Q: What does r2SCAN give for orthorhombic ordered Ge1.5Si1.5C2 (Imm2, no. 44) (+0.75% shear strain between [010] and [100])?
A: The mean distance to the nearest neighbour is 1.958 Å, the shortest distance from C to its first shell of neighbours is 1.924 Å and the longest distance from C to its first shell of neighbours is 2.009 Å.

Task: estimate the PBEsol result for HfPdFeGa (I-4m2) (+1.2% shear strain between [001] and [110]).
Answer: mean distance to the nearest neighbour 2.660 Å, shortest distance from Ga to its first shell of neighbours 2.656 Å and longest distance from Ga to its first shell of neighbours 2.691 Å

Task: estimate the PBEsol result for tetragonal Hf3VCo4 (P4/mmm, no. 123) (+2% biaxial strain in the (001) plane, other dimensions held).
Answer: mean distance to the nearest neighbour 2.666 Å, shortest distance from V to its first shell of neighbours 2.583 Å and longest distance from V to its first shell of neighbours 2.583 Å

Q: What does r2SCAN give for trigonal Pb5ZnSTe5 (P3m1, no. 156) (on the lattice of Hg5ZnSTe5)?
A: The mean distance to the nearest neighbour is 2.821 Å and the mean distance from the Pb site to its 4 nearest neighbours is 2.915 Å.

Task: estimate the HSE06 result for monoclinic In3AlGaP2As3 (Pm, no. 6) (-2.4% uniaxial strain along [001], other dimensions held).
Answer: mean distance to the nearest neighbour 2.473 Å, shortest distance from Al to its first shell of neighbours 2.412 Å and longest distance from Al to its first shell of neighbours 2.492 Å

Task: estimate the r2SCAN result for magnetite (Fe3O4) (+4.5% shear strain between [110] and [001]) (remark: doubtful: the cells may differ in a second way, such as a distortion that only some of them made, so their differences needn't come from the stated change).
Answer: mean distance to the nearest neighbour 1.923 Å, shortest distance from O to its first shell of neighbours 1.874 Å and longest distance from O to its first shell of neighbours 2.059 Å

Task: estimate the r2SCAN result for TiZr3Rh4 (Pmmm) (on the lattice of TiZr3Co4).
Answer: mean distance to the nearest neighbour 2.615 Å and mean distance from the Rh site to its first shell of neighbours 2.803 Å

Q: What does HSE06+D3 give for C3S2 (Cmce) (+4.5% shear strain between [100] and [010])?
A: The mean distance to the nearest neighbour is 1.380 Å, the shortest distance from S to its first shell of neighbours is 1.542 Å and the longest distance from S to its first shell of neighbours is 1.542 Å.

Task: estimate the r2SCAN result for L12 Fe3Pt (Pm-3m, no. 221) (+1% biaxial strain in the (111) plane, other dimensions held).
Answer: mean distance to the nearest neighbour 2.655 Å, shortest distance from Fe to its first shell of neighbours 2.655 Å and longest distance from Fe to its first shell of neighbours 2.673 Å

Q: What does r2SCAN give for InGa4P4Sb (R3m) (on the lattice of InAl4P4Sb)?
A: The mean distance to the nearest neighbour is 2.397 Å and the mean distance from the Ga site to its 4 nearest neighbours is 2.440 Å.

Task: estimate the r2SCAN result for hexagonal RbKNaAs (P63mc, no. 186) (on the lattice of RbKNaSb).
Answer: mean distance to the nearest neighbour 3.456 Å and mean distance from the As site to its 3 nearest neighbours 3.272 Å

Task: estimate the r2SCAN result for triclinic Ni12AlAgCu2 (P-1, no. 2) (+3% biaxial strain in the (010) plane, other dimensions held).
Answer: mean distance to the nearest neighbour 2.473 Å, shortest distance from Ag to its first shell of neighbours 2.575 Å and longest distance from Ag to its first shell of neighbours 2.634 Å

Task: estimate the r2SCAN+D3(BJ) result for trigonal LaHBrI (P3m1, no. 156) (on the lattice of LuHBrI).
Answer: mean distance to the nearest neighbour 2.638 Å and mean distance from the La site to its 3 nearest neighbours 2.206 Å

Task: estimate the PBEsol result for rhombohedral CaLa2IrO6 (R-3, no. 148) (on the lattice of CaLa2CoO6).
Answer: mean distance to the nearest neighbour 2.054 Å and mean distance from the Ir site to its 6 nearest neighbours 1.964 Å

Q: What does PBEsol give for tetragonal Nb6IrCo (I4/mmm, no. 139) (on the lattice of V6IrCo)?
A: The mean distance to the nearest neighbour is 2.535 Å and the mean distance from the Nb site to its first shell of neighbours is 2.676 Å.

Task: estimate the HSE06 result for monoclinic YCuSTe (P21/c, no. 14) (+1.5% shear strain between [010] and [100]).
Answer: mean distance to the nearest neighbour 2.491 Å, shortest distance from Cu to its first shell of neighbours 2.295 Å and longest distance from Cu to its first shell of neighbours 2.678 Å